DFT (r2SCAN) predicts that NbRuRhAl (space group P4mm) has an in-plane ρλ product of 10.39 10⁻¹⁶ Ω m² and a ρλ figure of merit for c-axis transport of 12.29 10⁻¹⁶ Ω m².

DFT (r2SCAN) predicts that HfTaN₂ (space group #187) has an in-plane ρλ product of 19.82 10⁻¹⁶ Ω m² and a ρλ figure of merit for c-axis transport of 8.200 10⁻¹⁶ Ω m².

DFT (r2SCAN) gives NbC₂ (niobium dicarbide) (space group #191) (on the lattice of NbB2) an in-plane ρλ product of 4.285 10⁻¹⁶ Ω m² and a ρλ figure of merit for c-axis transport of 4.513 10⁻¹⁶ Ω m².

DFT (PBE) gives tetragonal tin monophosphide an in-plane ρλ product of 8.976 10⁻¹⁶ Ω m² and a ρλ figure of merit for c-axis transport of 61.48 10⁻¹⁶ Ω m².

DFT (PBEsol) predicts that NbTa₂CN₂ (space group #187) has an in-plane ρλ product of 10.46 10⁻¹⁶ Ω m², a ρλ figure of merit for c-axis transport of 37.58 10⁻¹⁶ Ω m², a VRH Poisson's ratio of 0.232, a polycrystalline longitudinal sound velocity of 7.027 km s⁻¹, a speed of sound (shear waves, polycrystal) of 4.150 km s⁻¹ and a Debye temperature ΘD from the average sound velocity of 618.7 K.

DFT (PBE) gives CuAl (space group #123) an in-plane ρλ product of 9.222 10⁻¹⁶ Ω m² and a ρλ figure of merit for c-axis transport of 6.457 10⁻¹⁶ Ω m².

DFT (PBEsol) predicts that TaWMoP₃ (space group #156) has an in-plane ρλ product of 13.94 10⁻¹⁶ Ω m², a ρλ figure of merit for c-axis transport of 10.77 10⁻¹⁶ Ω m², a VRH Poisson's ratio of 0.254, a polycrystalline longitudinal sound velocity of 6.333 km s⁻¹, a speed of sound (shear waves, polycrystal) of 3.639 km s⁻¹ and a Debye temperature ΘD from the average sound velocity of 492.4 K.

DFT (PBEsol) gives hexagonal close-packed yttrium (at 3 GPa) an in-plane ρλ product of 12.58 10⁻¹⁶ Ω m² and a ρλ figure of merit for c-axis transport of 5.575 10⁻¹⁶ Ω m².

DFT (PBEsol) gives AgLi (space group #141) an in-plane ρλ product of 11.99 10⁻¹⁶ Ω m² and a ρλ figure of merit for c-axis transport of 8.253 10⁻¹⁶ Ω m².

DFT (PBEsol) predicts that InTe (indium monotelluride) (space group #225) (-1% biaxial strain in the (111) plane) has an in-plane ρλ product of 11.79 10⁻¹⁶ Ω m², a ρλ figure of merit for c-axis transport of 11.23 10⁻¹⁶ Ω m² and a mean in-plane stress σ∥ (positive = tensile) of -0.639 GPa.

DFT (PBEsol) gives RuIrCuPt (space group #99) an in-plane ρλ product of 6.671 10⁻¹⁶ Ω m², a ρλ figure of merit for c-axis transport of 11.95 10⁻¹⁶ Ω m², a VRH Poisson's ratio of 0.275, a polycrystalline longitudinal sound velocity of 5.306 km s⁻¹, a speed of sound (shear waves, polycrystal) of 2.958 km s⁻¹ and a Debye temperature ΘD from the average sound velocity of 411.8 K.

DFT (PBE) gives bcc niobium (-1.5% biaxial strain in the (001) plane) an in-plane ρλ product of 3.752 10⁻¹⁶ Ω m² and a ρλ figure of merit for c-axis transport of 3.868 10⁻¹⁶ Ω m².